Computed values

When the (11-20) surface of YNiCuZn (R3m) (8.3 Å film) is calculated with PBEsol, the surface energy is 1.5 J/m2.

We ran B3PW91 on inverse spinel Mn2NiO4 (Imma, #74) and found that its calculated widest gap near the Fermi level is 1.633 eV, its calculated gap between filled and empty levels is 1.633 eV and its largest spin moment on one atom is 4.396 μB.

When Cd substituting for Al (site 2 of 5) in NbWAl10 (P312) (1 in 40) is calculated with PBEsol, the substitution energy is 1.4 eV.

When the (100) surface plane of BrCaI2K (P21/m, #11) (thickness t = 17.5 Å) is calculated with BLYP, the ionization energy is 6.1 eV.

When a substitutional phosphorus impurity at the tellurium site (site 1 of 2) in PtS3SnTe (Cm, #8) (1-in-4 replacement) is calculated with r2SCAN+D3(BJ), the lattice constant a is 24.92 Å, the lattice constant b is 3.615 Å, the lattice constant c is 6.386 Å, the mean distance from the doped site to its 3 nearest neighbours is 2.402 Å and the change in volume per atom is -2.349 %.

We ran PBEsol on AlCu2Ni (R3m, #160) and found that its density of states within about 0.2 eV of the Fermi level is 0.447 states/eV per atom, its mean Fermi velocity is 5.345 10⁵ m/s, its shear modulus (Hill average) is 58.75 GPa, its Young's modulus (Hill average) is 156.5 GPa, its elastic constant C11 is 240.8 GPa and its elastic constant C12 is 110.2 GPa.

We ran PBEsol on Si substituting for Mg in MgVO3 (Cmcm) (1 in 6) and found that its lattice constant a is 5.202 Å, its lattice constant b is 10.01 Å, its lattice constant c is 5.218 Å, its mean distance from the doped site to its 5 nearest neighbours is 1.756 Å and its change in volume per atom is -2.004 %.

When the neutral lead vacancy in a sheet of BaIPb (calculated in a cell of 24 atoms) is calculated with HSE06, the largest spin moment on one atom is 0.195 μB.